Simulation summary

* InSb-IV (Cmcm), (110) surface, 4.3 Å film: DFT-LDA (remark: doubtful: the cells may differ in a second way, such as a distortion that only some of them made, so their differences needn't come from the stated change) work function 4.8 eV [experimental value: InSb (F-43m): work function 4.75 eV (single crystal, (110) face, n-type)]
* AlB3As4 (R3m, #160), (11-20) facet, 5.2 Å film: DFT (PBEsol) work function 5.3 eV
* TiPdP (Pnma), (001) surface, 14.6 Å film: HSE06 hybrid DFT work function 3.8 eV
* Sc3GeN (P4/mbm, #127), (100) facet, 12.2 Å film: DFT (PBEsol) work function 2.6 eV
* CaZrIr2Al (I-4m2, #119), (100) facet, 6.3 Å film: r2SCAN+SOC work function 3.7 eV
* LaFeGe3 (I4mm), (100) surface, 4.3 Å film: DFT (PBEsol) work function 4.1 eV
* Pd3Ni2 (C2/c), (001) surface, 8.6 Å film: HSE06 hybrid DFT work function 4.7 eV
* NiSe2 (P-3m1), sheet, 2 layers: r2SCAN+D3(BJ) work function 5.1 eV
* MoPd2Au2 (P-3m1, #164), (10-10) facet, 9.7 Å film: HSE06 hybrid DFT work function 4.6 eV
* NbIr3 (P6_3/mmc, #194), (10-10) facet, 9.6 Å film: r2SCAN meta-GGA work function 4.6 eV
* Hf2Mo3Si4 (P2_1/c, #14), (010) facet, 13.4 Å film: HSE06 hybrid DFT work function 3.7 eV
* TiMoSe4, As atom occupying a Se lattice site (AsSe) (next to 1 Mo and 2 Ti) in a sheet, 4.17% As: HSE06 hybrid DFT work function 5.6 eV
* Ag8Cu, thin film exposing the (100) face, about 9 Å thick ({731} on the underlying cubic axes), with Pd for the outermost Ag: WC work function 4.5 eV
* CeSi (cerium monosilicide) (Pnma, #62), (010) facet, 5.8 Å film: DFT (PBEsol) work function 3.2 eV
* Fe3Ir (R-3m, #166), (0001) facet, 5.1 Å film: r2SCAN meta-GGA work function 4.3 eV
* BaPdGe (P2_13, #198), (001) facet, 13.5 Å film: rev-vdW-DF2 work function 3.3 eV
* Zr3SnN (Cmcm, #63), (100) facet, 3.4 Å film: DFT (PBEsol) work function 3.5 eV
* HfZr4Ag (P4/mmm, #123), (110) facet, 8.8 Å film: HSE06 hybrid DFT work function 3.8 eV
* WGeAs (C2/m, #12), (010) facet, 9.8 Å film: TASK work function 4.7 eV
* AgCuAl4 (P3m1, #156), (11-20) facet, 8.5 Å film: MVS work function 4.0 eV
* SrAuZn2Sn (I4mm, #107), (100) facet, 8.9 Å film: mBEEF work function 3.4 eV
* Zr3Se4Te2, S substituting for Te in a sheet, 10% S: DFT (PBEsol) work function 5.1 eV
* Ti (titanium) (R-3m, #166), (11-20) facet, 7.2 Å film: HSE06 hybrid DFT work function 3.3 eV [experimental value: Ti (P63/mmc): work function 4.1 eV (photoelectric)]
* ZrFeSb (P6_3mc, #186), (11-20) facet, 4.3 Å film: r2SCAN meta-GGA (remark: doubtful) work function 4.0 eV